Calculated properties

rutile TiO2 [P42/mnm], F on O's site next to a vacancy of Ti, charge -3, atom: Ti with 5 O at 1.78 to 2.10 Å and 1 F at 1.95 Å, 1.9 Å from the defect | r2SCAN ΔSCF (remark: such values missed their lab check, which had only other elements) | Ti 2p core-level binding energy shift from the defect-free crystal: -0.11 eV | initial-state contribution to the Ti 2p core-level shift relative to the perfect crystal: -0.23 eV | final-state contribution to the Ti 2p core-level shift relative to the perfect crystal: 0.12 eV
tetragonal SrTiO3 [I4/mcm], La on Sr's site next to a vacancy of O, charge +3, on the O site with 2 Ti at 1.96 Å and 4 Sr at 2.67 to 2.85 Å, atom: Ti with 5 O at 1.78 to 1.95 Å, 2.1 Å from the defect | HSE06 ΔSCF on r2SCAN geometries (remark: such values missed their lab check, which had only other elements) | Ti 2p core-level binding energy shift from the defect-free crystal: -0.31 eV
monoclinic HfO2 [P21/c], S on O's site next to Ti on Hf's site, charge +2, on the O site with 3 Hf at 2.04 to 2.14 Å, atom: Ti with 6 O at 1.94 to 2.19 Å and 1 S at 2.33 Å, part of the defect | PBEsol ΔSCF on r2SCAN geometries (remark: such values missed their lab check, which had only other elements; less sure, as charge may have moved towards the hole) | Ti 2p BE shift referenced to the titanium-on-hafnium defect with charge 0: -0.14 eV
amorphous HfO2 between TiN(001) electrodes, Ti atom (bonded to 6 N at 2.08 to 2.37 Å; bonded to the added N; in the electrode's outer plane) at N on O's site (2.4 Å into the amorphous HfO2 from the electrode's outer plane) in a stack | LAK ΔSCF on r2SCAN geometries (remark: atoms' shifts narrowly missed their lab check; one small model of the interface; the stack has a lower, rebuilt form; includes a wider rearrangement of the stack) | XPS binding-energy shift of Ti 2p from the same atom's defect-free value: -0.12 eV